First-principles data

Calculations on O11 Se2 V2 (space group C2/c) with r2SCAN yield a C11 of 112 GPa, a C12 of 41.4 GPa, a C13 of 13.2 GPa, a C22 of 90.0 GPa, a C23 of 16.6 GPa and a C33 of 40.4 GPa.
With r2SCAN, we obtain for Mg4AuSn2 (space group Cmmm) a reflection dip wavelength λ_dip of 670 nm and a reflectance at the dip of 58 %.